According to transition-state theory on optB88-vdW//r2SCAN+rVV10, the reaction O-H* + Mo(NtBu)2(NMe2)2 → O-Mo(NtBu)2(NMe2)* + HNMe2 (Mo(NtBu)2(NMe2)2 = bis(tert-butylimido)bis(dimethylamido)molybdenum) on amorphous HfO2 with 6.7 OH per 100 Å² of surface (2.39 nm² slab cell, gas phase at 10 Pa) (remark: not checked against measurements; one patch of a glass that a learned potential made) has an Ea,des of the gaseous product at 250 °C (Arrhenius) of 0.82 eV and a log10 of the rate coefficient for desorption of the gaseous product in s⁻¹ at 250 °C of 12.1.
At the transition-state theory on r2SCAN+rVV10 level, tris(methylcyclopentadienyl)yttrium adsorbed on a full inhibitor layer of butanethiol (bound by BuSH → C4H9S* + ½ H2; 5.6 per nm²), less one molecule per cell, on pristine TiN(100) (simulation cell cross-section 1.78 nm²) (remark: not checked against measurements; its electronic state is in doubt; the reference layer relaxed to a lower form; with estimated vibrations) shows an Arrhenius activation energy of molecular desorption at 250 °C of 0.55 eV, a base-10 logarithm of the Arrhenius A factor for non-dissociative desorption in s⁻¹ at 250 °C of 18.2, a log10 of the molecular desorption rate constant in s⁻¹ at 150 °C of 11.7 and a log10 of the molecular desorption rate constant in s⁻¹ at 250 °C of 12.9.